We ran DFT (PBEsol) on RbWO3 (space group Pm-3m, No. 221) and found that its mass density is 8.457 g/cc, its nearest-neighbor distance averaged over all atoms is 2.146 Å, its cell parameter a is 3.964 Å and its average nearest-neighbor distance at the 12-coordinate Rb site is 2.803 Å.
We ran MACE-MPA-0 (machine-learned potential) on NbTi3O8 (space group Pmm2, No. 25) (+1.2% biaxial strain in the (010) plane) and found that its atomic volume is 18 A^3/atom.
We ran PET-OMat-S (machine-learned potential) on La2Au2GeIn (space group P3m1, No. 156) (+2% uniaxial strain along [1-100]) and found that its atomic volume is 25 A^3/atom.
We ran DFT (PBE) on Bi2CrO6 (space group I-42m) (remark: doubtful) and found that its average electron effective mass is 1.33 m₀.